Calculated properties

tetragonal Al2BAs3 (space group I-4m2, tetragonal), (001) plane strained biaxially by -1.5%; PET-OMAD-S+D3(BJ) (machine-learned potential); volume per atom 18.8 A^3/atom
monoclinic K2CdBr2Cl2 (space group C2/m, monoclinic); HSE; average nearest-neighbor distance for bromine atoms 2.882 Å; average nearest-neighbor distance for chlorine atoms 2.539 Å
2H-CuAlO2 (space group P63/mmc); HSE; calculated band gap 3.53 eV
orthorhombic Mo2Al (space group Fmmm, orthorhombic); HSE (remark: doubtful: it includes the strain energy of another functional's geometry); heat of formation -0.08 eV atom⁻¹